Task: estimate the r2SCAN result for Pd2MnSc in No. 123.
Answer: density 8.06 g/cm³, energy above competing phases 14 meV/atom, cohesive energy 4.58 eV/atom and states at Fermi level 0.50 per eV per atom

Q: What does MPB, on r2SCAN with the gap of HSE06 give for Mg3YAs3 in No. 148?
A: The least pitch of two waveguides at 1310 nm is 1013 nm.

Task: estimate the r2SCANh result for anti-B-sesquioxide-type Mg3N2.
Answer: formation energy -0.8 eV per atom
In experiments on Mg3N2 (Ia-3), the formation enthalpy is -461.2 kJ/mol (298 K).

Task: estimate the HSE06 result for Sn4BiPTe4 in No. 8 (remark: without spin-orbit coupling).
Answer: calculated band gap 0.2 eV

Q: What does r2SCAN give for SnLu2S5 in No. 44?
A: The magnetic moment is 0.0 μB per atom.

Task: estimate the r2SCAN result for chalcopyrite LiInTe2 in I-42d.
Answer: calculated band gap 1.9 eV
As measured, it has a band gap of 1.5 eV (tetragonal, direct).

Task: estimate the r2SCANh result for TaSn2Pb4AsO13 in No. 5.
Answer: formation energy -1.8 eV per atom

Q: What does strained cells' levels (r2SCAN, without spin-orbit coupling) give for Sr3LaBi3 in P213 (temperature: 600, bands: hse06, carriers: electrons, doping: 19)?
A: The electrons' deformation potential is 2.0 eV.

Task: estimate the HSE06 result for TaCuAgCsTe4 in No. 28.
Answer: lattice thermal conductivity in its best direction at 300 K by the Boltzmann equation in HSE06 0.61 W/(m K)

Q: What does r2SCAN give for TcIrMg2O6 in No. 146?
A: The bulk modulus is 207 GPa.

Task: estimate the G0W0 from r2SCAN, before the exciton result for alpha-Si3N4.
Answer: calculated band gap by G0W0, before the exciton 7.01 eV

Task: estimate the r2SCAN result for TaDyPbRaO6 in No. 14.
Answer: volume 15 Å³ per atom

Task: estimate the the Boltzmann equation for a metal (on r2SCAN's electron-phonon coupling, with PBEsol's spin-orbit correction) result for ReB2-type WB2 in No. 194 (spin-orbit: if heavy).
Answer: phonon-limited resistivity at 300 K 13.26 μΩ cm, phonon-limited resistivity at 300 K along the best direction in r2SCAN, with any correction for spin-orbit coupling 7.65 μΩ cm, ratio of the highest to the lowest resistivity by direction in r2SCAN, with any correction for spin-orbit coupling 2.74, mean free path of electrons at 300 K in r2SCAN, with any correction for spin-orbit coupling 23.4 nm, Drude lifetime of the electrons at 300 K in r2SCAN, with any correction for spin-orbit coupling 37.3 fs and resistivity at 300 K of a square wire 8 nm wide in r2SCAN, with any correction for spin-orbit coupling 21.5 μΩ cm

Task: estimate the r2SCAN result for HgGe5Si2SbAs in No. 156.
Answer: volume 25 Å³ per atom

Q: What does r2SCAN give for LiLa2Ge6 in Amm2?
A: The volume is 22 Å³ per atom.

Q: What does r2SCAN give for YC in Cm?
A: The magnetic moment is 0.0 μB per atom.

Q: What does r2SCAN give for Th3Si2Se in Immm?
A: The magnetic moment is 0.0 μB per atom.

Q: What does r2SCAN give for V2CH in No. 166?
A: The phonon-limited resistivity at 300 K is 18 μΩ cm.

Q: What does r2SCAN+rVV10 give for the (01-12) surface of ScTiH4 in R-3m?
A: The work function is 3.5 eV.

Q: What does r2SCAN, Reuss's bound at 300 K give for CoO2 in No. 60?
A: The Reuss bulk modulus at 300 K by r2SCAN is 247.0 GPa.

Task: estimate the r2SCAN+rVV10 result for SnCaTe2 in No. 129.
Answer: volume 32 Å³ per atom

Q: What does HSE06 give for Ba6SrYb2Al6O18 in Pnnm?
A: The calculated least direct gap is 1.80 eV.

Task: estimate the HSE06 result for Sn3MgCaO8 in No. 186 (temperature: 300).
Answer: lattice thermal conductivity along c at 300 K by the Boltzmann equation in HSE06 6.29 W/(m K) and rise in the lattice thermal conductivity in HSE06 at 300 K with one isotope of each element 2.0 %

Q: What does HSE06 give for Ga2CaSi2As2 in No. 166?
A: The calculated least direct gap is 1.08 eV.